According to TASK, a Ga vacancy near the interface of Al2O3 on GaN(0001) (depth 0.8 Å in GaN, interface 1 = Ga-polar (0001) GaN meeting Al2O3, 3 N + 1 O nearest neighbours) (remark: one site in one model; the defect moves or rebonds away from this site; includes a wider rearrangement of the stack; not converged with the cell's size; the same calculation in HSE06 missed its lab check) has a (+3/+2) charge transition level above the VBM of GaN of 1.11 eV and a (+2/-2) charge transition level above the VBM of GaN of 1.19 eV.
At the HISS level, a dangling bond on an N atom bonded to two Si and one Ga, near Si3N4/polar-GaN interfaces (Ga-face (0001) GaN/a-Si3N4 interface 1, 1.1 Å into the Si3N4) (remark: one site in one model; the same calculation in HSE06 missed its lab check) shows a (+1/0) charge transition level above the VBM of GaN of 1.57 eV and a (0/-1) charge transition level above the VBM of GaN of 1.92 eV.
According to r²SCAN, V_N near the SiO2/GaN(1-100) interface (distance into GaN from interface 2: 0.6 Å, first coordination shell of 3 Ga and 1 Si) (remark: one site in one model; a metastable level in HSE06; the defect moves or rebonds away from this site; includes a wider rearrangement of the stack; not converged with the cell's size; the same calculation in HSE06 missed its lab check) has a (+3/+2) charge transition level above the VBM of GaN of 0.95 eV and a (+2/+1) charge transition level above the VBM of GaN of 0.49 eV.
According to HSE, an N vacancy with added F near the interface of pseudomorphic Al0.25Ga0.75N on GaN(0001) (1.6 Å into the GaN from interface 1, the Ga face, (0001), of GaN against Al0.25Ga0.75N) (remark: one site in one model; a metastable level; this method missed its lab check) has a (+2/+1) charge transition level above the VBM of GaN of 2.90 eV and a (+1/0) charge transition level above the VBM of GaN of 2.45 eV.